Computed values

Crystal; Symmetry; Case; Theory; DOS within ~0.2 eV of EF [states/eV per atom]
Mg₄NiAu₂; R3̄m, rhombohedral; (101̄0) slab, 3.9 Å slab; r2SCAN; 0.429